{"formula": "HfZrSi2C4", "sg": "#156", "xc": "PBEsol", "onset of strong absorption (10 per μm) [eV]": 0.945, "reflectance at 589 nm [%]": 31.30, "refractive index at 589 nm": 3.372, "extinction coefficient at 589 nm": 0.720, "refractive index at 193 nm": 2.284, "extinction coefficient at 193 nm": 2.451}
{"formula": "Ag3TeSeS2F", "sg": "Cm", "xc": "HSE06", "onset of strong absorption (10 per μm) [eV]": 2.727, "reflectance at 589 nm [%]": 18.67, "refractive index at 589 nm": 2.522, "extinction coefficient at 589 nm": 0.000, "refractive index at 193 nm": 2.026, "extinction coefficient at 193 nm": 1.062}
{"formula": "HgPH3", "sg": "P21/m", "xc": "r²SCAN", "onset of strong absorption (10 per μm) [eV]": 2.674, "reflectance at 589 nm [%]": 18.95, "refractive index at 589 nm": 2.542, "extinction coefficient at 589 nm": 0.000, "refractive index at 193 nm": 1.333, "extinction coefficient at 193 nm": 0.923}
{"formula": "B1 magnesium selenide", "xc": "LAK", "onset of strong absorption (10 per μm) [eV]": 4.390, "reflectance at 589 nm [%]": 17.77, "refractive index at 589 nm": 2.457, "extinction coefficient at 589 nm": 0.000, "refractive index at 193 nm": 2.501, "extinction coefficient at 193 nm": 2.711, "measured": "refractive index 2.44 (rock salt, at 589 nm)"}
{"formula": "zinc cadmium sulfide ZnCd4S5", "sg": "#82", "xc": "PBEsol", "onset of strong absorption (10 per μm) [eV]": 2.825, "reflectance at 589 nm [%]": 21.55, "refractive index at 589 nm": 2.699, "extinction coefficient at 589 nm": 0.281, "refractive index at 193 nm": 2.043, "extinction coefficient at 193 nm": 1.834}
{"formula": "beta-cristobalite-type germanium dioxide", "sg": "#122", "xc": "r²SCAN", "onset of strong absorption (10 per μm) [eV]": 5.226, "reflectance at 589 nm [%]": 6.167, "refractive index at 589 nm": 1.661, "extinction coefficient at 589 nm": 0.000, "measured": "GeO2 (amorphous): refractive index 1.6"}
{"formula": "Na6S2O9", "sg": "#139", "case": "Se at the O position (6-fold site), substituted fraction x = 1/18", "xc": "mTASK", "onset of strong absorption (10 per μm) [eV]": 8.528, "reflectance at 589 nm [%]": 3.099, "refractive index at 589 nm": 1.427, "extinction coefficient at 589 nm": 0.000, "refractive index at 193 nm": 1.542, "extinction coefficient at 193 nm": 0.003}
{"formula": "Mg8Sn2Se5STe4", "sg": "#6", "xc": "HSE03", "onset of strong absorption (10 per μm) [eV]": 2.188, "reflectance at 589 nm [%]": 35.51, "refractive index at 589 nm": 3.928, "extinction coefficient at 589 nm": 0.281, "refractive index at 193 nm": 2.002, "extinction coefficient at 193 nm": 2.165}
{"formula": "AgLiCdSiSe4", "sg": "#82", "xc": "PBEsol", "onset of strong absorption (10 per μm) [eV]": 2.306, "reflectance at 589 nm [%]": 27.08, "refractive index at 589 nm": 3.143, "extinction coefficient at 589 nm": 0.280, "refractive index at 193 nm": 2.214, "extinction coefficient at 193 nm": 1.812}
{"formula": "BaAu2GeS2Se2", "sg": "#18", "xc": "HSE06", "onset of strong absorption (10 per μm) [eV]": 3.257, "reflectance at 589 nm [%]": 19.65, "refractive index at 589 nm": 2.592, "extinction coefficient at 589 nm": 0.014, "refractive index at 193 nm": 2.354, "extinction coefficient at 193 nm": 1.702}
{"formula": "beta-cristobalite SiO2", "sg": "I-42d", "xc": "r²SCAN", "onset of strong absorption (10 per μm) [eV]": 8.476, "reflectance at 589 nm [%]": 3.578, "refractive index at 589 nm": 1.467, "extinction coefficient at 589 nm": 0.000, "refractive index at 193 nm": 1.581, "extinction coefficient at 193 nm": 0.000, "measured": "SiO2 (amorphous): refractive index 1.46 (glass)"}
{"formula": "CdSe", "sg": "P42/mnm", "xc": "AM05", "onset of strong absorption (10 per μm) [eV]": 2.404, "refractive index at 193 nm": 2.012, "extinction coefficient at 193 nm": 1.798, "measured": "CdSe (P63mc): refractive index 2.49"}
{"formula": "tin", "sg": "#96", "xc": "HSE06", "onset of strong absorption (10 per μm) [eV]": 1.064, "reflectance at 589 nm [%]": 62.51, "refractive index at 589 nm": 5.396, "extinction coefficient at 589 nm": 4.083, "refractive index at 193 nm": 0.661, "extinction coefficient at 193 nm": 2.262, "measured": "Sn (I41/amd): refractive index 1.48 (at 589 nm, reflected light polarization)"}
{"formula": "SnSeTe", "sg": "#5", "xc": "HSEsol", "onset of strong absorption (10 per μm) [eV]": 1.290, "reflectance at 589 nm [%]": 56.02, "refractive index at 589 nm": 4.022, "extinction coefficient at 589 nm": 3.370, "refractive index at 193 nm": 1.296, "extinction coefficient at 193 nm": 2.126}
{"formula": "lithium copper oxide Li5CuO4", "sg": "#12", "xc": "PBEsol", "onset of strong absorption (10 per μm) [eV]": 1.580, "reflectance at 589 nm [%]": 27.19, "refractive index at 589 nm": 2.033, "extinction coefficient at 589 nm": 1.403, "refractive index at 193 nm": 1.492, "extinction coefficient at 193 nm": 0.744}
{"formula": "indium aluminum gallium antimonide InAlGa3Sb5", "sg": "#8", "xc": "r²SCAN", "onset of strong absorption (10 per μm) [eV]": 1.662, "reflectance at 589 nm [%]": 42.53, "refractive index at 589 nm": 4.178, "refractive index at 193 nm": 0.805, "extinction coefficient at 193 nm": 2.283}